Q: What does HSE06 + spin-orbit coupling give for aluminum incorporated on the silicon site surrounded by 1 Ti, 2 Ge and 2 Si (plane 1, site 2) in sample 2 of Si0.5Ge0.5 contacted with amorphous Ti0.33(Si,Ge)0.67?
A: The energy of segregation from the bulk is -0.54 eV and the change in n-type Schottky barrier height is 0.113 eV.

Task: estimate the CCSD(T) at the basis limit result for the SiH(CH3) insertion step at the H3C–GeH3 bond.
Answer: insertion TS energy relative to isolated reactants 62.83 kJ mol⁻¹ and energy change of the reaction -252.60 kJ mol⁻¹

Task: estimate the PET-OMATPES (a learned potential) result for a Σ9(114) grain boundary in Co, second form, with C in hole 1 and C in hole 3.
Answer: E_seg per defect -0.62 eV, E_GB 0.44 J/m² and excess volume per unit grain boundary area 0.359 Å

Q: What does the mean of r2SCAN and BEEF-vdW give for the osmium (0001) surface with adsorbed O from an O2 exposure of 100 × 10⁻⁶ Torr·s at 300 K?
A: The adsorption energy of the last O atoms added is -1.77 eV and the ⟨E_ads(O)⟩ is -2.19 eV.